The complex formed by a P substitutional on N and interstitial N (P_N–N_i) in wurtzite GaN (No. 186) (charge 0, spin 1/2, about Cs symmetry, nucleus: Ga with 3 N at 1.92 to 1.93 Å and 1 P at 2.17 Å, 2.17 Å from the atom with the most spin) was studied in DFT-HSE06 (remark: the isotropic part lacks core polarization), where its gallium-69 hyperfine parameter along the principal axis of weakest coupling equals -56.4 MHz, its ⁶⁹Ga A-tensor eigenvalue of intermediate magnitude equals -57.4 MHz and its largest-magnitude principal value of the ⁶⁹Ga hyperfine tensor equals -68.8 MHz.